Computed values

| Compound | Theory | Result |
|---|---|---|
| fourfold vacancy beside Ti in HfO2 at Δμ(O) = −3.8 eV | HSE06 | ionic relaxation energy for the first excess electron 1.10 eV; optical detrapping energy of the first captured electron 3.52 eV |
| fourfold-coordinated H adjacent to Ge and Al in Y₂O₃ at Δμ(O) = −4 eV | VASP (PBEsol, Makov-Payne) | ionic relaxation energy for the first excess electron 1.42 eV; optical detrapping energy of the first captured electron 2.84 eV; correlation energy U of the defect center -0.715 eV |
| Ge–V_O pair (threefold O site) in ZrO₂ at Δμ(O) = −2 eV | Our DFT code (r²SCAN, Freysoldt) | ionic relaxation energy for the first excess electron 1.54 eV; optical detrapping energy of the first captured electron 3.18 eV; correlation energy U of the defect center -0.468 eV; BE 0.496 eV |